Q: What does PBEsol give for barium aluminate (BaAl₂O₄) (Cm)?
A: The density is 3.86 g/cm³.
In experiments on BaAl2O4 (P63), the density is 3.99 g/cm³.